## pristine iridium (111) substrate, surface Ir atom (bonded to H and 9 Ir, and to Si of the adsorbate; 0.2 Å above the adsorbate-free surface's top heavy atom; one of 4 alike) beside reacted Si2H6 (split into H2Si2 (on Ir) and 4 × H (on Ir)), surface coverage 0.98 nm⁻²
r2SCAN ΔSCF on r2SCAN+rVV10 geometries results
remark: its lab check passed, but had no case like this; other products may be lower
Ir 4f7/2 binding energy (referenced to the Fermi level, calibrated to one measured line): 60.76 eV
Ir 4f7/2 binding energy shift relative to the substrate peak: -0.05 eV
Ir 4f7/2 core-level shift excluding final-state screening, relative to the same line of the substrate: -0.33 eV
final-state component of the Ir 4f7/2 CLS (referenced to the substrate line): 0.28 eV